DFT results

The 121Sb nuclear gamma resonance (NGR) spectrum of RaSrInSbO₆ (F-43m, No. 216) was studied in r2SCAN, where its antimony isomer shift referenced to InSb equals 8.44 mm/s and its eQV_zz(Sb) equals 0.00 mm/s.
NaPbClF2 (Cmcm) was studied in r2SCAN shifted to the HSE06 gap+SOC, where its refractive index along the a axis at 589 nm equals 1.88, its real part of the refractive index for E ∥ b at 589 nm equals 1.82 and its real part of the refractive index for E ∥ c at 589 nm equals 1.87.
TiNbGe₂Sb₂ (P4mm, No. 99) was studied in r2SCAN (remark: metallic, and in good metals electrons carry most of the heat), where its Pugh ratio (K/G) equals 1.33, its longitudinal acoustic velocity equals 5.55 km s⁻¹, its transverse sound velocity equals 3.40 km s⁻¹, its average sound velocity equals 3.76 km s⁻¹, its θD equals 419 K and its κph,min equals 0.97 W/(m·K).
Within r2SCAN+U, NiPtF₆ (P-31c, No. 163) is found to have a nearest-neighbour Pt–F distance of 1.95 angstrom and a nearest-neighbour Ni–F distance of 2.00 angstrom.